Calculated properties

Formula, Space group, Method, Result
ordered AlAs₀.₅Sb₀.₅, P-4m2, PBEsol, bulk modulus 62 GPa
ordered CdSe₀.₇₅S₀.₂₅, P-43m, PBE, alloy formation enthalpy from the F-43m parent compounds CdS and CdSe 4.329 meV atom⁻¹